crystal & symmetry & system & method & remark & principal component of A(¹⁴N) with the smallest absolute value [MHz] & ¹⁴N principal hyperfine coupling constant (middle by magnitude) [MHz] & largest-magnitude principal component of the nitrogen-14 hyperfine interaction [MHz] & core spin-polarisation contribution to the ¹⁴N Fermi contact term [MHz] \\
\hline
wurtzite GaN & P63mc & N–Fe complex (N_i–Fe_Ga), charge 0, spin 2, about Cs symmetry, nucleus: N with 1 N at 1.31 Å, 1 Fe at 1.77 Å and 1 Ga at 1.86 Å, part of the defect, 1.77 Å from the atom with the most spin & HSE & - & 0.94 & -3.99 & 12.8 & -1.91 \\
β-Si3N4 & - & Mg–B complex (Mg_Si–B_Si), charge 0, spin 1/2, about C1 symmetry, nucleus: N with 2 Si at 1.63 to 1.66 Å and 1 Mg at 1.95 Å, 2.63 Å from the atom with the most spin & HSE & - & 2.20 & 2.37 & 9.70 & -2.22 \\
c-BN & - & Cr on the B site, charge -2, spin 5/2, about Td symmetry, nucleus: N with 3 B at 1.48 Å and 1 Cr at 1.88 Å, 1.88 Å from the atom with the most spin, mean of 4 alike & HSE & - & -1.78 & -2.52 & -2.52 & -0.14 \\
wurtzite AlN & - & Li–B complex (Li_Al–B_Al), charge 0, spin 1, about C1 symmetry, nucleus: N with 3 Al at 1.89 to 1.90 Å and 1 Li at 2.27 Å, 3.46 Å from the atom with the most spin & HSE & - & -6.25 & -6.68 & 44.2 & -16.8 \\
β-Ga2O3 & C2/m & Ga–N complex (Ga_i–N_O), charge +1, spin 1/2, on the O site with 3 Ga at a mean 1.87 Å, about Cs symmetry, nucleus: N with 4 Ga at 1.87 to 1.98 Å, part of the defect, 1.96 Å from the atom with the most spin & HSE & this charge is never the stable one & -0.46 & -0.78 & -0.78 & 0.12 \\
wurtzite ZnO & - & interstitial N atom, charge 0, spin 1/2, about Cs symmetry, nucleus: N with 1 O at 1.36 Å and 2 Zn at 1.93 to 1.94 Å, part of the defect and with the most spin & HSE & - & -5.41 & -7.98 & 108 & -38.4 \\
theta-Al2O3 & C2/m & Mg on Al's site next to N on O's site, charge +1, spin 1/2, on the O site with 3 Al at a mean 1.83 Å and the Al site with 6 O at a mean 1.93 Å, about C1 symmetry, nucleus: N with 1 O at 1.38 Å and 2 Al at 1.91 to 2.10 Å, part of the defect and with the most spin & HSE & - & -6.60 & -8.23 & 106 & -37.2 \\
m-ZrO2 & - & N–N complex (N_O–N_O), charge +1, spin 1/2, on the O site with 3 Zr at a mean 2.09 Å and the O site with 3 Zr at a mean 2.09 Å, about C1 symmetry, nucleus: N with 1 N at 1.35 Å and 2 Zr at 2.11 to 2.21 Å, part of the defect and with the most spin & HSE & - & -4.77 & -6.81 & 81.4 & -29.3 \\
alpha-quartz SiO2 & P3221 & S–N complex (S_O–N_O), charge 0, spin 1/2, about C1 symmetry, nucleus: N with 2 Si at 1.68 to 1.69 Å, part of the defect and with the most spin & HSE & - & -13.4 & -14.4 & 93.9 & -35.6 \\
zinc-blende GaAs & F-43m & O–N complex (O_As–N_As), charge 0, spin 1/2, about Cs symmetry, nucleus: N with 4 Ga at 2.03 to 2.07 Å, part of the defect, 2.07 Å from the atom with the most spin & HSE & this charge is never the stable one & 32.2 & 32.2 & 43.4 & -3.37 \\
ZrHfO4 & Pc & Si–N complex (Si_Hf–N_O), polar orthorhombic phase, Hf and Zr in alternate (001) planes, charge 0, spin 1/2, on the O site with 2 Hf and 1 Zr at a mean 2.11 Å, about C1 symmetry, nucleus: N with 1 Si at 1.83 Å, 1 Hf at 2.25 Å and 1 Zr at 2.32 Å, part of the defect and with the most spin & HSE & this charge is never the stable one & -12.5 & -13.1 & 103 & -39.4 \\
sinoite (Si2N2O) & - & P–B complex (P_Si–B_Si), charge +1, spin 1/2, about C1 symmetry, nucleus: N with 3 Si at 1.70 to 1.75 Å, 2.74 Å from the atom with the most spin & HSE & not fully relaxed & 2.08 & 2.20 & 9.39 & -2.25 \\